Formula & Space group & Method & Remark & Heat of formation [eV/atom] & experiment \\
\hline
TiCuIn & P6$_3$/mmc, no. 194 & AM05 & - & -0.1 & - \\
La$_6$SbAs$_3$Se$_2$ & C2, no. 5 & PET-OMAD-S (machine-learned potential) & - & -1.6 & - \\
Pt$_7$Pd & Fm$\bar{3}$m, no. 225 & PET-OMat-S (machine-learned potential) & - & 0.0 & - \\
SrTl & Pm$\bar{3}$m, no. 221 & PET-OMAD-S (machine-learned potential) & - & -0.5 & - \\
CaNiGa$_2$ & Cmcm, no. 63 & r2SCAN meta-GGA & - & -0.5 & - \\
Mg$_4$SnSe$_5$ & Immm, no. 71 & DFT (PBEsol) & - & -1.1 & - \\
LaNiCuGa & R3m & HSE06 hybrid DFT & - & -0.4 & - \\
V2Pd & P4/nmm & r2SCAN meta-GGA & - & -0.2 & - \\
KNa$_2$VSe$_4$ & I$\bar{4}$2m, no. 121 & r2SCAN+D3(BJ) & - & -1.1 & - \\
Hf2Au2CuZnAl2 & P-4m2 & DFT-LDA & doubtful: it includes the strain energy of another functional's geometry & -0.4 & - \\
BaMg$_2$AgIn & I4mm, no. 107 & r2SCAN meta-GGA & - & -0.3 & - \\
zinc hexafluorostannate & R$\bar{3}$, no. 148 & DFT-LDA & - & -2.4 & - \\
Na$_2$BaSiSe$_4$ & I$\bar{4}$2m, no. 121 & PET-OMAD-S+D3(BJ) (machine-learned potential) & - & -1.2 & - \\
VRu$_3$B & Pm$\bar{3}$m, no. 221 & DFT (PBEsol) & - & 0.0 & - \\
Mg2PN3 & Cmc21 & rev-vdW-DF2 & - & -1.1 & - \\
Ta2MoWC3 & R3m & SCAN & doubtful: it includes the strain energy of another functional's geometry & -0.2 & - \\
TiZr$_2$ & I4/mmm, no. 139 & optB86b-vdW & - & 0.1 & - \\
Cu$_3$Al & I4/mmm, no. 139 & HSE06 hybrid DFT & - & -0.2 & Cu3Al (phase not stated): formation enthalpy = -16.8 kcal/mol, or -0.182 eV/atom (298 K) \\
Hf2Se3Te & Cm & rVV10 & - & -1.1 & - \\
Al$_3$BN$_4$ & R3m, no. 160 & r2SCAN+rVV10 & - & -1.3 & - \\
MgYCu$_2$ & P6$_3$/mmc, no. 194 & optB88-vdW & doubtful: it includes the strain energy of another functional's geometry & -0.3 & - \\
BaIn2SnO6 & R3 & DFT (PBEsol) & - & -1.9 & - \\
La10MgCd & I4/mmm & MACE-MPA-0 (machine-learned potential) & - & -0.1 & - \\
molybdenum triboride & R$\bar{3}$m, no. 166 & HSE06 hybrid DFT & doubtful: it includes the strain energy of another functional's geometry & -0.3 & - \\